Compound  Space group  Theory  Remark  Energy of formation [eV per atom]
Sc2AlN3  C2/m  PET-OMAD-S (machine-learned potential)  -  -1.78
In4Ag3  I4/mmm, tetragonal  PET-OMAD-S (machine-learned potential)  -  0.01
InGa2B2N5  I-4m2  PET-MAD-S 1.6 (machine-learned potential)  -  -0.40
Ti2CaBaO6  Pmm2, orthorhombic  revTPSS  doubtful: it includes the strain energy of another functional's geometry  -3.10
HfTi2CN2  I4mm, tetragonal  revPBE  doubtful: it includes the strain energy of another functional's geometry  -1.49
SnTaS2  P63/mmc, hexagonal  PBEsol  -  -0.94
AuGaSeTe  R3m  SevenNet-0 (machine-learned potential)  -  -0.30
V2Ba3O5F2  I4/mmm, tetragonal  PBE+U  -  -3.14
SnGeSiSe6  Cc, monoclinic  r2SCAN  -  -0.36
AuPd  Imma, orthorhombic  LAK  doubtful: it includes the strain energy of another functional's geometry  -0.05
SnBaSTe  Pmm2, orthorhombic  PBEsol  -  -0.98
Al4Cu2Co3Nb3  C222, orthorhombic  MACE-MPA-0 (machine-learned potential)  -  -0.07